First-principles data

HSE06 ΔSCF on r²SCAN+rVV10 geometries run on hydroxylated anatase TiO₂(001) surface (4.7 terminal OH/nm²), N atom (bonded to N and C) of intact adsorbed benzotriazole, adsorbed at an areal density of 0.78/nm² (remark: its lab check passed, but had no case like this; the real surface's full reconstruction is left out) finished: N 1s binding energy (referenced to the vacuum level of the adsorbate-free surface, calibrated to one measured line) = 405.46 eV